{"compound": "AlNiP", "space_group": "I4/mmm", "method": "HSE06", "density of electronic states g(E) within roughly 0.2 eV on either side of the Fermi level [states/eV per atom]": 0.305}
{"compound": "AuPd2In3", "space_group": "P4/mmm", "method": "r²SCAN+SOC", "density of electronic states g(E) within roughly 0.2 eV on either side of the Fermi level [states/eV per atom]": 0.308}
{"compound": "VTi2SiC4", "space_group": "P3m1", "method": "PBEsol", "density of electronic states g(E) within roughly 0.2 eV on either side of the Fermi level [states/eV per atom]": 0.443, "Voigt–Reuss–Hill shear modulus [GPa]": 61.29, "modulus of elasticity (Hill average) [GPa]": 166.1, "elastic stiffness c11 [GPa]": 298.4, "elastic stiffness c12 [GPa]": 145.5, "elastic stiffness c13 [GPa]": 144.8}
{"compound": "NbPd2P2", "space_group": "P-3m1", "method": "HISS", "density of electronic states g(E) within roughly 0.2 eV on either side of the Fermi level [states/eV per atom]": 0.370}
{"compound": "Ta2Cu3IrAl2", "space_group": "P4mm", "system": "on the lattice of Ta2Ru3IrAl2", "method": "vdW-DF-cx", "density of electronic states g(E) within roughly 0.2 eV on either side of the Fermi level [states/eV per atom]": 0.609}
{"compound": "ScAl2", "space_group": "P6/mmm", "method": "MS0", "density of electronic states g(E) within roughly 0.2 eV on either side of the Fermi level [states/eV per atom]": 0.392, "average Fermi velocity [10⁵ m/s]": 5.505}
{"compound": "PdCuBa2Ge6", "space_group": "Amm2, No. 38", "method": "PBEsol", "density of electronic states g(E) within roughly 0.2 eV on either side of the Fermi level [states/eV per atom]": 0.320, "Voigt–Reuss–Hill shear modulus [GPa]": 43.07, "modulus of elasticity (Hill average) [GPa]": 108.3, "ν_VRH": 0.257, "aggregate compressional wave velocity V_P [km s⁻¹]": 4.330, "transverse wave speed c_T in a polycrystalline solid [km s⁻¹]": 2.475}
{"compound": "AlAgAuY", "space_group": "F-43m, No. 216", "system": "with the lattice vectors of YAuAgIn", "method": "r²SCAN-L", "density of electronic states g(E) within roughly 0.2 eV on either side of the Fermi level [states/eV per atom]": 0.420, "average Fermi velocity [10⁵ m/s]": 6.798}